Calculated properties

beta-Si3N4 (P63/m), C on Si's site next to a vacancy of Si, charge 0, spin 1, about C1 symmetry, nucleus: N with 1 N at 1.37 Å and 2 Si at 1.84 to 1.85 Å, 3.71 Å from the atom with the most spin by PBEsol on HSE06 geometries (remark: the ground state is unsure) → isotropic ¹⁴N hfcc 10.6 MHz, ¹⁴N dipolar HFCC A_dip (A∥ = A_iso + 2A_dip) 10.1 MHz, ¹⁴N quadrupole coupling constant e²qQ/h 3.69 MHz, net spin within the atom's Voronoi cell 0.383 electrons